Simulation summary

We ran r2SCAN meta-GGA on MoCrB<sub>4</sub> (molybdenum chromium boride) (#166) and found that its shear modulus is 218 GPa and its Young's modulus is 513 GPa.

When NbP (niobium phosphide) (#109) is calculated with r2SCAN meta-GGA, the shear modulus is 117 GPa and the Young's modulus is 292 GPa.

We ran r2SCAN+U on CuSiO<sub>3</sub> (#11) and found that its shear modulus is 47 GPa and its Young's modulus is 117 GPa.

When ZrV6O8 (I-42m) is calculated with r2SCAN+U, the shear modulus is 86 GPa and the Young's modulus is 213 GPa.